## dhcp Al [P63/mmc], +2% biaxial strain in the (0001) plane
MEAM (force field) results
energy relative to the unstrained cell: 5.217 meV/atom
mean in-plane stress, positive in tension: 2.397 GPa

## Ba$_{2}$Si$_{3}$ [Imm2]
MACE-MPA-0 (machine-learned potential) results
formation energy: -0.30 eV/atom

## CdHgSTe [Pmm2]
PET-OMAD-S (machine-learned potential) results
shear modulus (Hill average): 12.71 GPa
Young's modulus (Hill average): 35.03 GPa
Poisson's ratio (Hill average): 0.379
longitudinal speed of sound in a polycrystal: 3.126 km/s
transverse speed of sound in a polycrystal: 1.382 km/s
elastic Debye temperature: 150.3 K

## MnHgS$_{2}$ [P3m1], at the lattice parameters of CdHgS$_{2}$
DFT-LDA results
magnetic moment: 1.25 μB/atom

## ordered Ge$_{0.5}$Si$_{2.5}$N$_{4}$ [R$\bar{3}$m]
DFT (PBEsol) results
remark: doubtful: it includes the strain energy of another functional's geometry
formation energy: -0.97 eV/atom

## Pt2Hg2O7 [Fd-3m], +1% uniaxial strain along [001]
PET-OMAD-S (machine-learned potential) results
energy relative to the unstrained cell: 0.692 meV/atom
uniaxial stress, positive in tension: 1.882 GPa

## H4MnO2Br2 [C2/m], +3% uniaxial strain along [010]
r²SCAN+rVV10 results
remark: not the ground state; doubtful
hole mass (harmonic mean over directions): 1.648 m_e

## Bi$_{5}$SbTe$_{6}$ [P3m1], +1.5% equibiaxial strain in (0001), other strain components zero
PBE+D3(BJ) results
mean distance to the nearest neighbour: 3.105 Å
shortest distance from Bi to its first shell of neighbours: 3.077 Å
longest distance from Bi to its first shell of neighbours: 3.275 Å

## ordered Sn$_{0.5}$Ge$_{0.5}$O$_{2}$ [Cmmm]
SevenNet-0 (machine-learned potential) results
remark: without LO-TO splitting
highest zone-center phonon: 757 cm-1

## TaNb$_{2}$AsO$_{10}$ [Pm]
revTPSS results
electron effective mass: 1.18 m_e

## In2GaAs3 [P3m1], +4.5% biaxial strain in the (0001) plane, other dimensions held
DFT (PBEsol) results
energy relative to the unstrained cell: 41.54 meV/atom
mean in-plane stress, positive in tension: 5.064 GPa

## ZrTa2C3 [P-3m1], +1.6% uniaxial strain along [0001]
DFT (PBEsol) results
remark: without LO-TO splitting
highest zone-center phonon: 654 cm-1